Computed values

Crystal & Case & Functional & Remark & Result \\
\hline
Ba-doped polar orthorhombic Hf$_{0.5}$Zr$_{0.5}$O$_2$ (Pca2₁) with Ba on 3.12% of cation sites and charge-compensating vacancies on 1.56% of O sites & (111) film at +2% biaxial strain, one quasi-random Zr16Hf15BaO63 cell, uniform polarization reversal with oxygen crossing the cation planes, through Pbcm & r²SCAN+rVV10 & not checked against measurements & switching barrier 154.0 meV per formula unit; energy of the reversed state relative to the start, with the dopants left in place 3.1 meV per formula unit; spontaneous polarization (half the charge switched along c) 68.0 μC/cm²; spontaneous polarization (normal to the film) 38.7 μC/cm² \\
Sr-doped polar orthorhombic HfO$_2$ (Pca2₁) with Sr on 6.25% of cation sites and charge-compensating vacancies on 3.12% of O sites & (001) film at -2% biaxial strain, one quasi-random Hf30Sr2O62 cell, lowest unconstrained path found for polarization reversal in 32 formula units & HSE06 on r²SCAN+rVV10 geometries & not checked against measurements; the path passes a structure below both polar states & switching barrier 15.3 meV per formula unit \\